DFT results

LAK gives a neutral native thorium interstitial in S₂Th (Fm3̄m, cubic) (S-rich limit, 48-atom supercell) (remark: doubtful: it includes the strain energy of another functional's geometry) an E_form of 8.1 eV.
LDA predicts that a neutral selenium monovacancy (next to 4 Sr and 2 Y) in Se₅Sr₄Y (I4/m, tetragonal) (30-atom cell, μi = μi(pure element)) (remark: doubtful: it includes the strain energy of another functional's geometry) has an E_form of 4.6 eV.
PBEsol predicts that Hf substituting for Ho in HoBi2O4Cl (P4/mmm) (1 in 4) has an a-axis length of 3.840 angstrom, a c-axis length of 8.741 angstrom, an average nearest-neighbor distance at the 8-coordinate dopant site of 2.236 angstrom and a volume change per atom of -1.122 %.
r2SCAN+SOC predicts that a neutral Ag-on-Au antisite (site 2 of 2) in Au2Ag (Pnma) (24-atom cell, Au-rich) (remark: doubtful: it includes the strain energy of another functional's geometry) has an E_form of 0.1 eV.